[DFT (r2SCAN)] InGaZnO4 with an amorphous structure, O atom (bonded to 1 In and 2 Ga; 3.10 Å from the defect) at an O vacancy (charge +2; the missing O was bonded to 2 In and 1 Ga; nearest metals Ga at 2.4 Å, In at 2.5 Å, In at 2.5 Å, Ga at 3.0 Å and Zn at 3.1 Å) (remark: not checked against measurements; a learned potential made the glass; without the cell's charged background, about 0.2 eV higher per unit of positive charge; with the core hole its sign may differ): initial-state oxygen 1s core-electron binding energy minus its mean value in the film without defects = 0.14 eV, initial-state ΔBE(O 1s) vs. the same atom without the defect = 0.34 eV